r²SCAN predicts that a Zn atom (neighbours O at 1.82, 2.00, 2.02 and 2.04 Å; nearest metal In at 2.77 Å) in amorphous InGaZnO4 with a low mass density of 4.75 g cm⁻³ (defect-free, quenched sample 5) (remark: not checked against measurements; a learned potential made the glass) has an initial-state chemical shift of the Zn 1s binding energy from its mean in the defect-free film of 0.16 eV.